Computed values

## antipolar orthorhombic (Pbca) ZrO2 with Ag on 6.25% of the cation sites and compensating vacancies on 4.69% of the O sites, stress-free, one quasi-random Zr30Ag2O61 cell
DFT-r2SCAN results
remark: not checked against measurements
energy relative to the m-phase: 35.9 meV per formula unit

## InSb-I, I substituting for Sb (ISb)
DD-RSH-CAM + a hydrogenic model with r2SCAN's band mass results
remark: an unsure finite-size correction; spin-orbit coupling matters here, and is left out; this method missed its lab check
charge-state transition level (2+/+) referenced to the VBM: 0.44 eV
charge-state transition level (2+/+) under the CBM: 0.00 eV
charge-state transition level (+/0) referenced to the VBM: 0.44 eV
charge-state transition level (+/0) under the CBM: 0.00 eV

## β-Ga₂O₃, complex of Li substituting for Ga and an O monovacancy (LiGa–VO), charge +2, spin 1, on the Ga site with 4 O at a mean 1.84 Å and the O site with 3 Ga at a mean 1.91 Å, about Cs symmetry, nucleus: Ga with 4 O at 1.83 to 1.89 Å, 1.89 Å from the atom with the most spin, mean of 2 alike
DFT-HSE06 results
remark: the isotropic part lacks core polarization
principal value of A(⁶⁹Ga) closest to zero: -35.2 MHz
⁶⁹Ga principal hyperfine coupling constant (second largest in magnitude): -36.5 MHz
⁶⁹Ga principal hyperfine coupling constant (largest in magnitude): -37.5 MHz

## gas-phase dissociative electron attachment e⁻ + Y(NHMe)3 → Y(NHMe)2⁻ + NHMe
PBE0-D3(BJ)//ωB97X-D3(BJ) results
remark: not checked against measurements
thermochemical threshold E_th(0 K): 2.96 eV

## Zr [No. 194], vacancy-mediated migration of Na, on Zr's site, paired with a vacancy of Zr
DFT-r2SCAN results
remark: this method missed its lab check on differences between solutes
activation energy of diffusion with equilibrium vacancies: 2.85 eV
activation energy for diffusion with a frozen-in vacancy concentration: 0.56 eV

## decomposition of surface-bound HCOOH to surface-bound HCOO and H on Mo(321) with 3.6 coadsorbed N(CH₃)₂ per nm², 1.11 nm² cell
rev-vdW-DF2 results
remark: this method missed its lab check on clean surfaces' barriers
transition-state energy relative to the adsorbed reactant: 0.49 eV
reverse activation energy relative to the separately adsorbed products: 1.92 eV
E_TS(covered) − E_TS(clean), both relative to the gas phase: 0.16 eV

## wurtzite ZnO [No. 186], Au substituting for Zn (AuZn), in its lowest form at each charge
DFT-r2SCAN results
remark: not checked against measurements
minimum principal component of the elastic dipole tensor for q = 0 (positive = expansive): 4.3 eV
middle principal value of the elastic dipole tensor P_ij at q = 0 (positive = expands the crystal): 5.4 eV
largest principal value of the elastic dipole tensor in charge state 0 (positive for lattice expansion): 9.8 eV

## Cl interface diffusion at the Cu(111) ∥ β-Si₃N₄(0001) CSL interface, matched at 9:1 surface cells, rotated by 0°, Si3N4 strained by -0.3% and -0.3%
DFT-PBEsol results
remark: the same calculation in r2SCAN missed its lab check; an idealized interface; may depend on the cell's width
activation energy in the easiest direction minus the bulk value: -0.05 eV
ΔQ + E_seg for the direction of lowest activation energy, with ΔQ = Q_gb − Q_bulk: -1.44 eV

## bare monoclinic HfO2(001), N atom (bonded to 3 Si) of intact adsorbed trisilylamine, coverage 0.95 per nm²
r2SCAN ΔSCF on r2SCAN+rVV10 geometries results
remark: its lab check passed, but had no case like this; the surface is metastable, as it has a lower form; at best metastable, as a reacted form is lower; a bond of the surface opens
N 1s BE (vs. E_vac of the adsorbate-free surface, one-point calibration to experiment): 403.31 eV

## an N vacancy near the interface of Si3N4 on the polar faces of Al0.25Ga0.75N, 3.9 Å into the Al0.25Ga0.75N from interface 1, the metal face, (0001), of Al0.25Ga0.75N against Si3N4, at a site bonded to 4 Ga
DFT-HSE06 results
remark: one site in one model; a metastable level; this method missed its lab check; includes rebonding
vertical trap level above E_V of Al₀.₂₅Ga₀.₇₅N, charge state +2 → +1: 1.56 eV
energy gained by relaxing the defect in charge state +1 from the geometry of charge state +2: 0.97 eV
offset ΔQ of the potential energy minima in the configuration coordinate diagram, +2/+1: 3.6 amu^½ Å

## amorphous oxide with a metal composition of In:Ga:Zn = 1:1:2, In atom (bonded to 5 O; 3.59 Å from the defect) at an O vacancy (charge +2; the missing O was bonded to 1 In and 2 Ga; nearest metals Ga at 1.8 Å, In at 2.4 Å, Ga at 2.7 Å, Ga at 3.2 Å and In at 3.6 Å)
HSE06 on r2SCAN geometries results
remark: such values missed their lab check, which had only other elements; a learned potential made the glass
C_Q (e²qQ/h) of ¹¹⁵In: 162 MHz

## gaseous AsCl2(NiPr2), name: dichloro(diisopropylamino)arsine
B2GP-PLYP-D3(BJ)//ωB97X-D3(BJ) results
remark: not checked against measurements
VIE: 8.51 eV
EA (adiabatic): 1.27 eV
vertical photodetachment energy of the anion: 3.39 eV

## O-precovered Ru(0001) (0.25 ML, hcp sites, 2×2), surface Ru atom (bonded to 9 Ru, and to Cl and Si of the adsorbate; 1.2 Å below the adsorbate-free surface's top heavy atom) beside the adsorbed product of the step Si2Cl6 → SiCl3* + SiCl3* (SiCl3 = trichlorosilyl), coverage 0.99 per nm²
r2SCAN on r2SCAN+rVV10 geometries results
remark: the product may have lower forms
Bader atomic charge q(Ru) in the electronic ground state: 0.07 e
net Bader charge of the core-ionized ruthenium atom, core-hole charge included: -0.21 e

## theta-Al₂O₃, diffusion of interstitial In, path: the lowest for long-range travel along one line, charge +1
DFT-r2SCAN results
remark: a rival form or path lies close; not checked against measurements
migration volume (positive if pressure raises the barrier): -5.6 Å3
rate of change of the diffusion barrier with equibiaxial tensile strain in the (001) plane: 6 meV/%
strain coefficient of the migration energy under uniaxial tension along [100]: 21 meV/%

## slab model of the monoclinic ZrO₂ (111) surface (P21/c, free-standing, 6 cation layers), bare, doped with 2 Gd for Zr and 1 O vacancy per 49 Å² cell, dopants in the second cation layer
r2SCAN+rVV10 results
remark: not checked against measurements
effective coordination number averaged over Gd sites: 6.65
average Gd bond length: 2.325 Å
avg. Gd partial charge (Bader): 2.13 e
distance between the two closest Gd atoms: 3.57 Å
smallest separation between gadolinium and a vacant oxygen site: 3.54 Å
change in bond vectors far from the dopant atoms (mean): 0.06 Å

## gas-phase abstraction MoH2(EtCp)2 + H → MoH2(cyclo[C(CHCH3)CHCHCHCH])(EtCp) + H2
PW6B95-D3(BJ)//ωB97X-D3(BJ) results
remark: the same calculation in ωB97M-V missed its lab check on activation energies
ΔH‡ (298 K, doublet path, vs. separated reactants): 15.1 kJ/mol